{"formula": "Ga3AlP4", "sg": "P-43m", "case": "Br on P's site, an ordered alloy, with the pure elements as reservoirs", "xc": "r2SCAN with HSE06 band edges", "remark": "not checked against measurements", "midgap formation energy [eV]": 1.61, "favored charge state for the Fermi level at the gap center [e]": 2}
{"formula": "zinc-blende CdTe", "sg": "F-43m, #216", "case": "Pd on the Cd site, each chemical potential set to the energy per atom of the pure element", "xc": "rev-vdW-DF2 with HSE06 band edges", "remark": "not checked against measurements", "midgap formation energy [eV]": 1.70, "favored charge state for the Fermi level at the gap center [e]": 0.00}
{"formula": "ordered AlSb0.5As0.5", "sg": "P-4m2, #115", "case": "F on the Sb site, ordered compound, μ_i set to the pure elements", "xc": "HSE", "remark": "not checked against measurements", "midgap formation energy [eV]": -2.42, "favored charge state for the Fermi level at the gap center [e]": 0.00, "defect formation energy ΔH_D,q (q = +2, E_F = E_V) [eV]": -2.88, "defect formation energy ΔH_D,q (q = 0, E_F = E_V) [eV]": -2.42}